First-principles data

Formula; Symmetry; Functional; Result
Sc4Zn3Ga; R-3m; r²SCAN; "Sc–Zn nearest-neighbor distance 2.84 angstrom; Sc–Ga nearest-neighbor distance 2.89 angstrom"
Tm(HCO2)3 (thulium formate); R3m; r²SCAN; "elastic stiffness constant C11 165 GPa; elastic stiffness constant C12 88.7 GPa; elastic stiffness constant C13 58.7 GPa; elastic stiffness constant C33 151 GPa; elastic stiffness constant C44 39.9 GPa; elastic stiffness constant C14 -7.5 GPa"
CuSe3O9; Cc; r2SCAN+U; μ_Cu 0.74 μB
Cu2PuO2(PO4)2; C2/m; r2SCAN+U; "average Bader volume of Cu 10.3 Å3; average Bader volume of Pu 14.5 Å3; average Bader volume of P 2.8 Å3; average Bader volume of O 15.2 Å3"